## Ir2 Sn3 (C2/c)
PBEsol results
volume: 21.3 Å³/atom

## Al1 In3 N4 (P3m1), zinc atom occupying an indium lattice site (Zn_In) (site 1 of 6), 1 of 18 replaced
PET-OMat-S (machine-learned potential) results
ΔE_sub: 0.67 eV

## Co1 Sn2 (I4/mcm), aluminum atom occupying a cobalt lattice site (Al_Co), 1 of 8 replaced
PBEsol results
near-Fermi-level density of states (DOS, window half-width ≈ 0.4 eV): 0.553 states/eV per atom

## La8AuZn2 (C2/m), (110) surface, 10.0 Å film
HSE06 results
calculated band-gap energy: 0.00 eV